DFT results

formula & space group & system & theory & remark & result & measured \\
\hline
NaAg3SiSe4 & P-43m & - & LDA & - & formation energy from the elements -0.1 eV/atom & - \\
Hf₃Si₂ & P4/mbm, tetragonal & -0.5% biaxial strain in the (001) plane & WC & - & N(E) within ~0.2 eV of EF 0.708 states/eV per atom & - \\
SnCu₂Au₂Sb & I4mm, tetragonal & +2% biaxial strain in the (001) plane & r²SCAN & without LO-TO splitting & highest phonon wavenumber at q = 0 (without LO–TO splitting) 177 1/cm & - \\
PdWTiHf & P4mm, tetragonal & - & PBEsol+DMFT & - & computed bandgap 0.0 eV & - \\
VWRhPd & Pmmm & - & HSE12 & - & bulk elastic modulus 282 GPa & - \\
BaSr3Cu4Sb4 & C2/m & - & r²SCAN+SOC & - & N(E) within ~0.4 eV of EF 0.172 states/eV per atom & - \\
galena (PbS) & Fm-3m & - & HSE & - & computed bandgap 1.0 eV & band gap 0.42 eV (NaCl type) \\
Ta₃CN₂ & P6̄2m, hexagonal & - & TM & - & volume 11 A^3/atom & - \\